amorphous oxide of In and Zn in the atomic ratio 1:3, Zn atom (neighbours O at 1.93, 1.96 and 1.96 Å; H at 1.84 Å; nearest metal In at 3.09 Å; 1.84 Å from the defect) at an O vacancy holding one H (charge +1; as H on metal; the missing O was bonded to 1 In and 3 Zn; nearest metals In at 1.8 Å, Zn at 2.1 Å, Zn at 2.2 Å, Zn at 2.2 Å and In at 3.3 Å)
functional: r2SCAN
remark: not checked against measurements; a learned potential made the glass; without the cell's charged background, about 0.2 eV higher per unit of positive charge; with the core hole its sign may differ
Zn 1s XPS binding energy shift (initial-state approximation) referenced to the mean of all Zn sites in the defect-free film: 0.53 eV
initial-state chemical shift of the Zn 1s XPS binding energy from the same atom's defect-free value: 0.68 eV

amorphous InGaZnO_x (In/Ga/Zn molar ratio 1/3/6), Zn atom (bonded to 4 O; 2.95 Å from the defect) at interstitial H (charge -1; as H on metal; nearest metals Zn at 1.6 Å, Zn at 1.7 Å, Zn at 2.9 Å, Zn at 3.1 Å and Zn at 3.2 Å)
functional: r2SCAN
remark: not checked against measurements; a learned potential made the glass; usually not the lowest form at this charge; includes a lasting rearrangement of the glass; without the cell's charged background, about 0.2 eV higher per unit of positive charge; with the core hole its sign may differ
Zn 1s XPS binding energy shift (initial-state approximation) referenced to the mean of all Zn sites in the defect-free film: 0.00 eV
initial-state chemical shift of the Zn 1s XPS binding energy from the same atom's defect-free value: 0.08 eV